Computed values

HSE06+D3(BJ) gives MoS2Se2Sn (No. 187) a DOS near E_F (about ±0.2 eV) of 0.183 states/eV per atom.
LDA (VWN) gives AgCa2In (No. 123) a DOS near E_F (about ±0.2 eV) of 0.659 states/eV per atom.
TM gives MgN2Ta (No. 141) a DOS near E_F (about ±0.2 eV) of 0.211 states/eV per atom.
DFT-LDA gives Si2GeC (Cm) a DOS near E_F (about ±0.2 eV) of 0.315 states/eV per atom and a ⟨v_F⟩ of 7.966 10⁵ m/s.
vdW-DF-cx gives Mo4Pt3Ag (Cmm2) a DOS near E_F (about ±0.2 eV) of 0.684 states/eV per atom.
HSE predicts that Ga3AlBSb5 (R3m) has a DOS near E_F (about ±0.2 eV) of 0.024 states/eV per atom.
HSE gives N2OZr6 (No. 162) a DOS near E_F (about ±0.2 eV) of 0.534 states/eV per atom.
LAK predicts that NNb2Zr (No. 129) has a DOS near E_F (about ±0.2 eV) of 0.670 states/eV per atom.
GGA-PBEsol gives ordered MnIn0.5Al0.5 (No. 123) (at the lattice parameters of Mn2InGa) a DOS near E_F (about ±0.2 eV) of 0.426 states/eV per atom, a ⟨v_F⟩ of 4.246 10⁵ m/s, a DOS spin polarization near E_F of -21.11 % and a largest atomic spin magnetic moment of 2.481 μ_B.
WC gives Tl4H3F (I4/mmm) a DOS near E_F (about ±0.2 eV) of 0.186 states/eV per atom.
rVV10 predicts that CaPt2ScTi (No. 119) has a DOS near E_F (about ±0.2 eV) of 0.870 states/eV per atom.
r²SCAN predicts that SnZr3 (No. 59) has a DOS near E_F (about ±0.2 eV) of 0.770 states/eV per atom.
HSE predicts that Ru2NiAl3 (P-3m1) (at 7.5 GPa) has a DOS near E_F (about ±0.2 eV) of 0.175 states/eV per atom.
WC predicts that Nb3CoAl3Si2 (P-62m) has a DOS near E_F (about ±0.2 eV) of 0.467 states/eV per atom.
SOGGA11 predicts that GaLiTe2 (No. 156) (remark: doubtful) has a DOS near E_F (about ±0.2 eV) of 0.282 states/eV per atom.
vdW-DF-cx predicts that CCa2CdIr (No. 123) (at the lattice parameters of Ca2IrAgC) has a DOS near E_F (about ±0.2 eV) of 0.423 states/eV per atom.
DFT-LDA predicts that Al3Ni2Ti (No. 123) has a DOS near E_F (about ±0.2 eV) of 0.559 states/eV per atom.
GGA-PBEsol gives TiW (P4/nmm) a DOS near E_F (about ±0.2 eV) of 1.456 states/eV per atom, a ⟨v_F⟩ of 3.278 10⁵ m/s, a Hill-averaged shear modulus G_H of 66.22 GPa, an E_Hill of 177.7 GPa, an elastic stiffness constant C11 of 327.2 GPa and an elastic stiffness constant C12 of 129.3 GPa.
HSE gives Nb5VMo2 (C2) a DOS near E_F (about ±0.2 eV) of 0.734 states/eV per atom.
MS2 gives CGeSi6 (No. 111) (at the lattice parameters of SnSi6C) a DOS near E_F (about ±0.2 eV) of 0.026 states/eV per atom.
GGA-PBEsol gives Ge2NiPtSi2 (No. 166) a DOS near E_F (about ±0.2 eV) of 0.340 states/eV per atom.
optB88-vdW gives SrSnZnSb2 (Cmc21) a DOS near E_F (about ±0.2 eV) of 0.186 states/eV per atom.
WC gives N2Sc3 (No. 164) ((0001) biaxial strain, ε_∥ = +1.5%, ε_⊥ = 0) a DOS near E_F (about ±0.2 eV) of 0.326 states/eV per atom.
SCAN gives As2Sr (No. 11) a DOS near E_F (about ±0.2 eV) of 0.078 states/eV per atom.